First-principles data

With rev-vdW-DF2, we obtain for the band of the symmetric C-H stretch of CH3 bonded to Si (one mode per cell) at the reacting site after the step SiH3CH3(g) → SiH2CH3* + H* (at neighbouring atoms of two dimers in one row (bare Ge and bare Ge)) on clean Si(001)-2×1 (2.4 nm² cell) (remark: the product may have lower forms) a mean internuclear distance r of the bonds taking part in the stretch of 1.103 Å.
Calculations on the band of the O-H stretch of hydrogen-bonded OH bonded to In and Si (one mode per cell) at the reacting site after the step O-H* + InMe3 → O-InMe2* + CH4 on Q³ α-cristobalite SiO2(101) surface (4.9 SiOH nm⁻²) (cell covering 1.6 square nanometres) with rev-vdW-DF2 (remark: the product may have lower forms) yield a mean internuclear distance r of the bonds taking part in the stretch of 0.987 Å.